First-principles data

Compound	Symmetry	Case	Method	Remark	Result
Pt2GeSi	-	(001) film, about 11 Å thick (on the ordered crystal's own axes), with Sn for the outermost Si	HSEsol	doubtful: this k-mesh is coarse for a metal	work function φ 4.44 eV
B1 PbSe(001) surface	-	12.4 Å thick	SCAN	doubtful: it includes the strain energy of another functional's geometry	γ_surf 0.21 J m⁻²
Fe2Co2Ni3Pt	I4mm	-	PET-OMat-S (machine-learned potential)	-	formation energy -0.05 eV/atom
ordered In₀.₂₅Ga₀.₇₅Se	Cm, No. 8	sheet, 1-layer	r2SCAN+D3(BJ)	doubtful	ionization potential (IP) 6.16 eV
Ge2 Sb1 Sc1 Te5	P3m1, No. 156	neutral Te monovacancy (next to 3 Ge), supercell of 36 atoms	HSE03	-	calculated largest spacing between adjacent energy levels near the Fermi level 0.570 eV; calculated occupied-unoccupied gap 0.570 eV
ordered PdSi₀.₅Ge₀.₅(010) surface	Pmc2₁, No. 26	6.2 Å thick	LDA	-	work function φ 4.46 eV
Al1 C1 Ta1 Zr1	P3̄m1, No. 164	-	PBE	-	formation energy -0.62 eV/atom
Ge4 Nb1 Ti1(010) surface	Amm2, No. 38	5.6 Å thick	PBE	-	work function φ 4.44 eV